Calculated properties

r2SCANh gives Sr8Pt8Te8SO47 (space group P1) a net moment of 0.00 μB per atom.
r2SCAN+U+rVV10 predicts that beta-PbO2 (space group P42/mnm) has a net moment of 0.00 μB per atom.
HSE06 predicts that trigonal TaFe3Sr3Si2O14 (space group P321) (remark: the magnetic order is undecided) has a net moment of 0.22 μB per atom.
HSE06+D3 predicts that rhombohedral SnBi2Se4 (space group R-3m) has a net moment of 0.00 μB per atom.
r2SCAN gives hexagonal Y2Si3O9 (space group P63/mcm) a net moment of 0.00 μB per atom.
r2SCAN+rVV10 predicts that monoclinic ZrCu2Rb2S4 (space group C2/m) has a net moment of 0.00 μB per atom.
optB86b-vdW predicts that monoclinic GeSi2As3 (space group C2/m) has a net moment of 0.00 μB per atom.
r2SCANh predicts that LaIrO3 (space group Pnma) has a net moment of 0.00 μB per atom.